First-principles data

crystal & system & functional & remark & ¹⁷O QCC (C_Q) [MHz] \\
\hline
non-crystalline InGaZnO$_{4}$ formed by cooling at 270 kelvin per picosecond & O atom (bonded to 2 In, 1 Ga and 1 Zn at 1.90 to 2.28 Å), melt-quench model no. 8, without defects & HSE06 on r2SCAN geometries & such values missed their lab check; a learned potential made the glass & 1.26 \\